Calculated properties

r²SCAN gives SrTaN2 (P4/nmm, no. 129) a ρ of 7.77 g/cm³, an E_coh per atom of 6.01 eV per atom and a DOS at the Fermi level of 0.562 per eV per atom. r2SCAN+rVV10 predicts that Ba3AuO4 (Cmmm, no. 65) has a ρ of 7.30 g/cm³ and an E_coh per atom of 4.98 eV per atom. r²SCAN predicts that ZnGeN2 (P-4m2, no. 115) has a ρ of 6.11 g/cm³, a formation energy with respect to competing phases of 50 meV atom⁻¹ and an E_coh per atom of 4.02 eV per atom. r2SCAN+D4 predicts that LiB26N26 (P-3, no. 147) has a ρ of 2.34 g/cm³ and a formation energy with respect to competing phases of 28 meV atom⁻¹. r²SCAN predicts that Pb3HgRu4O14 (R-3m, no. 166) has a ρ of 8.78 g/cm³, a formation energy with respect to competing phases of -9 meV atom⁻¹, an E_coh per atom of 4.49 eV per atom and a DOS at the Fermi level of 0.29 per eV per atom. In the lab, AgBiS2 (matildite, P-3m1) shows a density of 6.9 g/cm³ (specific gravity of mineral). r2SCAN+rVV10 gives AgBiS2 (R-3m, no. 166) a ρ of 7.23 g/cm³, a formation energy with respect to competing phases of -3 meV atom⁻¹ and an E_coh per atom of 3.30 eV per atom. r2SCAN+rVV10 gives Ta10Se5S14 (R3) a ρ of 7.75 g/cm³, a formation energy with respect to competing phases of 4 meV atom⁻¹, an E_coh per atom of 5.99 eV per atom and a DOS at the Fermi level of 0.31 per eV per atom. r²SCAN gives InZrF7 (P21/c, no. 14) a ρ of 4.53 g/cm³, a formation energy with respect to competing phases of 13 meV atom⁻¹ and an E_coh per atom of 5.07 eV per atom. r2SCAN+rVV10 predicts that Ag2In2Te3S (C2, no. 5) has a ρ of 5.79 g/cm³, a formation energy with respect to competing phases of 22 meV atom⁻¹ and an E_coh per atom of 3.15 eV per atom. GGA-PBEsol predicts that Zr2Ni2Cu5 (C2/m, no. 12) has a ρ of 8.65 g/cm³, a formation energy with respect to competing phases of 3 meV atom⁻¹ and a DOS at the Fermi level of 0.63 per eV per atom. r²SCAN predicts that Ag3Au(SO4)Te (P213, no. 198) has a ρ of 7.40 g/cm³ and an E_coh per atom of 3.51 eV per atom. r²SCAN gives Cs3Ta2As4O12Cl (R-3m, no. 166) a ρ of 4.96 g/cm³, a formation energy with respect to competing phases of 23 meV atom⁻¹ and an E_coh per atom of 5.03 eV per atom.